Computed values

Ba2Pd4Bi3Sb (space group P-4m2) by r2SCAN+rVV10 → ħω_p (intraband, unscreened) 3.72 eV, smallest eigenvalue of the unscreened plasma frequency tensor 1.70 eV, lowest bulk plasmon energy 10.82 eV, negative of the ratio of the real to the imaginary part of the permittivity at 633 nm 0.53, αs (opaque sample) 43 %, VLT (10 nm film) 55 %
La2NiAu (space group Pmc21) by r²SCAN (remark: metallic, and in good metals electrons carry most of the heat) → B/G 4.82, longitudinal wave speed cL 3.13 km s⁻¹, S-wave velocity VS 1.26 km s⁻¹, average elastic wave velocity vm 1.43 km s⁻¹, ΘD 145 K, minimum lattice contribution to the thermal conductivity 0.36 W m⁻¹ K⁻¹
AgReCl6 (space group C2/m) by HSE → calculated VBM–CBM gap 0.95 eV
PdPuO4 (space group P21/c) by r²SCAN → modulus of the Pd atomic spin moment with SO coupling 0.43 Bohr magnetons, modulus of the Pu atomic spin moment with SO coupling 2.63 Bohr magnetons